W$_{2}$TiC$_{3}$ (space group I4/mmm, no. 139) was studied in vdW-DF2, where its density of states within about 0.2 eV of the Fermi level equals 0.450 states/eV per atom.

Within DFT (PBEsol), Rh$_{2}$FeAl (space group P4/mmm, no. 123) is found to have a density of states within about 0.2 eV of the Fermi level of 0.718 states/eV per atom, a mean Fermi velocity of 2.496 10⁵ m/s, a spin polarisation near the Fermi level of -73.27 %, a shear modulus (Hill average) of 98.17 GPa, a Young's modulus (Hill average) of 256.0 GPa and an elastic constant C11 of 361.7 GPa.